* Ba2AgO4 (I4/mmm): DFT (PBEsol) elastic constant C33 199.7 GPa, elastic constant C44 38.73 GPa, isotropic Poisson ratio (VRH) 0.292, v_L (polycrystal) 5.021 km s⁻¹, transverse wave speed c_T in a polycrystalline solid 2.721 km s⁻¹, Debye temperature from elastic constants 360.7 K
* NbWSi2C4 (P3m1): DFT (PBEsol) elastic constant C33 467.7 GPa, elastic constant C44 13.41 GPa, isotropic Poisson ratio (VRH) 0.387
* Ta4GaC3 (P63/mmc): DFT (PBEsol) elastic constant C33 390.7 GPa, elastic constant C44 187.1 GPa, isotropic Poisson ratio (VRH) 0.241
* Mn2Fe5Co (P3m1): DFT (r2SCAN) elastic constant C33 638.5 GPa, elastic constant C44 170.5 GPa, isotropic Poisson ratio (VRH) 0.261, v_L (polycrystal) 7.737 km s⁻¹, transverse wave speed c_T in a polycrystalline solid 4.399 km s⁻¹, Debye temperature from elastic constants 676.1 K
* Nb2Ir9Rh (P4/mmm): DFT (PBEsol) elastic constant C33 573.5 GPa, elastic constant C44 254.3 GPa, isotropic Poisson ratio (VRH) 0.244
* Mo4Co3 (P6/mmm): DFT (PBEsol) elastic constant C33 605.9 GPa, elastic constant C44 117.1 GPa, isotropic Poisson ratio (VRH) 0.307
* Mg3Ir2PdIn3 (P-62m): DFT (PBEsol) elastic constant C33 136.7 GPa, elastic constant C44 43.48 GPa, isotropic Poisson ratio (VRH) 0.323, v_L (polycrystal) 4.251 km s⁻¹, transverse wave speed c_T in a polycrystalline solid 2.174 km s⁻¹, Debye temperature from elastic constants 278.3 K
* TiTa2Ru6Al3 (P-3m1): DFT (PBEsol) elastic constant C33 407.8 GPa, elastic constant C44 120.5 GPa, isotropic Poisson ratio (VRH) 0.292
* Y5Ag (P4/mmm): DFT (PBEsol) elastic constant C33 65.72 GPa, elastic constant C44 36.43 GPa, isotropic Poisson ratio (VRH) 0.274, v_L (polycrystal) 3.886 km s⁻¹, transverse wave speed c_T in a polycrystalline solid 2.168 km s⁻¹, Debye temperature from elastic constants 235.6 K
* SrAu2ZnGa (I-4m2): DFT (PBEsol) elastic constant C33 98.54 GPa, elastic constant C44 25.20 GPa, isotropic Poisson ratio (VRH) 0.402, v_L (polycrystal) 3.180 km s⁻¹, transverse wave speed c_T in a polycrystalline solid 1.285 km s⁻¹, Debye temperature from elastic constants 156.9 K
* ScTi2Ru3 (P4/mmm): DFT (PBEsol) elastic constant C33 366.1 GPa, elastic constant C44 76.31 GPa, isotropic Poisson ratio (VRH) 0.295, v_L (polycrystal) 6.303 km s⁻¹, transverse wave speed c_T in a polycrystalline solid 3.397 km s⁻¹, Debye temperature from elastic constants 460.8 K
* LaNi4Zn2 (I4/mmm): DFT (PBEsol) elastic constant C33 193.7 GPa, elastic constant C44 46.04 GPa, isotropic Poisson ratio (VRH) 0.345, v_L (polycrystal) 4.702 km s⁻¹, transverse wave speed c_T in a polycrystalline solid 2.287 km s⁻¹, Debye temperature from elastic constants 318.5 K
* Nb4W3 (R-3m): DFT (PBEsol) elastic constant C33 312.8 GPa, elastic constant C44 83.24 GPa, isotropic Poisson ratio (VRH) 0.370, v_L (polycrystal) 5.013 km s⁻¹, transverse wave speed c_T in a polycrystalline solid 2.274 km s⁻¹, Debye temperature from elastic constants 299.5 K
* Hf4SbAs2P (P-6m2): DFT (PBEsol) elastic constant C33 212.6 GPa, elastic constant C44 125.1 GPa, isotropic Poisson ratio (VRH) 0.279, v_L (polycrystal) 4.592 km s⁻¹, transverse wave speed c_T in a polycrystalline solid 2.543 km s⁻¹, Debye temperature from elastic constants 311.9 K
* TaIr3Si2 (P4/mmm): DFT (r2SCAN) elastic constant C33 445.8 GPa, elastic constant C44 114.1 GPa, isotropic Poisson ratio (VRH) 0.315, v_L (polycrystal) 5.299 km s⁻¹, transverse wave speed c_T in a polycrystalline solid 2.753 km s⁻¹, Debye temperature from elastic constants 381.6 K
* Ba2PbBr3I3 (P-62m): DFT (PBEsol) elastic constant C33 42.41 GPa, elastic constant C44 19.49 GPa, Γ-point frequency of the computational cell's topmost phonon branch 127.5 cm^-1, isotropic Poisson ratio (VRH) 0.296, v_L (polycrystal) 2.971 km s⁻¹, transverse wave speed c_T in a polycrystalline solid 1.599 km s⁻¹
* MnFe4Co (P3m1): DFT (r2SCAN) elastic constant C33 633.2 GPa, elastic constant C44 163.1 GPa, isotropic Poisson ratio (VRH) 0.256, v_L (polycrystal) 7.726 km s⁻¹, transverse wave speed c_T in a polycrystalline solid 4.423 km s⁻¹, Debye temperature from elastic constants 680.0 K
* Zr2Nb2CN3 (R3m): DFT (PBEsol) elastic constant C33 467.5 GPa, elastic constant C44 213.6 GPa, isotropic Poisson ratio (VRH) 0.252, v_L (polycrystal) 8.176 km s⁻¹, transverse wave speed c_T in a polycrystalline solid 4.708 km s⁻¹, Debye temperature from elastic constants 693.8 K
* BaMg6Al2 (P4/mmm): HSEsol elastic constant C33 51.14 GPa, elastic constant C44 38.56 GPa, isotropic Poisson ratio (VRH) 0.212
* NiAg2Cu4 (I4mm): DFT (PBEsol) elastic constant C33 160.7 GPa, elastic constant C44 84.37 GPa, isotropic Poisson ratio (VRH) 0.381, v_L (polycrystal) 4.582 km s⁻¹, transverse wave speed c_T in a polycrystalline solid 2.006 km s⁻¹, Debye temperature from elastic constants 289.0 K
* Ta4W5Mo (P4/mmm): DFT (PBEsol) elastic constant C33 439.3 GPa, elastic constant C44 94.05 GPa, isotropic Poisson ratio (VRH) 0.332, v_L (polycrystal) 4.807 km s⁻¹, transverse wave speed c_T in a polycrystalline solid 2.412 km s⁻¹, Debye temperature from elastic constants 317.7 K
* CaSn2 (R-3m): DFT (PBEsol) elastic constant C33 51.98 GPa, elastic constant C44 29.90 GPa, isotropic Poisson ratio (VRH) 0.269
* SrScAs (P4/nmm): DFT (PBEsol) elastic constant C33 19.61 GPa, elastic constant C44 18.28 GPa, isotropic Poisson ratio (VRH) 0.146, v_L (polycrystal) 3.609 km s⁻¹, transverse wave speed c_T in a polycrystalline solid 2.323 km s⁻¹, Debye temperature from elastic constants 250.1 K
* Ti2Nb2GaC3 (P63/mmc): hybrid DFT (HSE06) elastic constant C33 344.2 GPa, elastic constant C44 155.7 GPa, isotropic Poisson ratio (VRH) 0.207